Q: What does r2SCAN+rVV10 give for Sr3SnBr8 [C222, no. 21]?
A: The electron effective mass along [001] is 0.64 mₑ, the electron effective mass along the a axis is 1.4 mₑ and the b-axis electron effective mass is 20 mₑ.

Task: estimate the r2SCAN+rVV10 result for In3Sb [Pmmm, no. 47].
Answer: stiffness coefficient c11 56.6 GPa, stiffness coefficient c12 34.7 GPa, stiffness coefficient c13 43.0 GPa, stiffness coefficient c22 51.8 GPa, stiffness coefficient c23 34.3 GPa and stiffness coefficient c33 53.9 GPa

Task: estimate the HSE06 result for monoclinic Nb12WO33.
Answer: calculated energy band gap 3.4 eV

Q: What does r2SCAN give for YZrNi8B2 [P6/mmm, no. 191]?
A: The EFG V_zz (B) is -0.65 ×10²¹ V/m², the B-site field-gradient asymmetry parameter is 0.00, the magnitude of the B quadrupole coupling constant is 0.642 MHz and the highest-frequency B NQR line is 0.321 MHz.

Q: What does r2SCAN give for ScAlWO6 [P-31c, no. 163]?
A: The energy above the ground-state hull is 44 meV per atom, the cohesive energy (E_coh) is 6.62 eV/atom, the D_calc is 6.05 g/cm^3 and the SOC-corrected formation energy is -2.991 eV/atom.

Q: What does r2SCAN+rVV10 give for KAg2SbBr6 [R3, no. 146]?
A: The calculated SOC-corrected minimum direct gap is 2.36 eV.

Q: What does r2SCAN give for Rb3TcH8 [I-42m]?
A: The Bader partial charge averaged over Rb sites is 0.81 e, the Bader partial charge averaged over Tc sites is 0.86 e and the Bader partial charge averaged over H sites is -0.41 e.

Task: estimate the r2SCAN result for Y6Ni2Pt [Immm, no. 71].
Answer: Bader partial charge averaged over Y sites 1.13 e, Bader partial charge averaged over Ni sites -1.90 e and Bader partial charge averaged over Pt sites -2.99 e

Q: What does r2SCAN give for TiCo4Ir [F-43m, no. 216]?
A: The unscreened Drude ħω_p is 3.02 eV, the ħω of the lowest plasmon is 9.45 eV, the −ε′/ε″ (633 nm) is 0.06, the solar energy absorption of an opaque layer is 36 %, the visible light transmittance of a 10 nm film is 19 % and the average interband ε₂ between 800 and 2500 nm is 69.

Task: estimate the r2SCAN result for ScPdAgGa [F-43m, no. 216].
Answer: G 22.8 GPa, E 64.3 GPa, Poisson ratio 0.41, D_calc 8.18 g/cm^3, bulk modulus B 120 GPa and universal anisotropy index A^U 2.6

Q: What does r2SCAN+U+rVV10 give for CsYCoBr6 [C2]?
A: The calculated smallest direct gap is 3.17 eV.

Q: What does r2SCAN+rVV10 give for LaMgBi3 [Pbcm]?
A: The n(La 5d) per atom summed over filled states is 2.2, the n(La 4f) per atom summed over filled states is 0.2, the DOS-weighted average of E − E_F over occupied La 4f states is -1.52 eV, the n(Bi 6s) per atom summed over filled states is 1.8, the DOS-weighted average of E − E_F over occupied Bi 6s states is -10.99 eV and the n(Bi 6p) per atom summed over filled states is 3.6.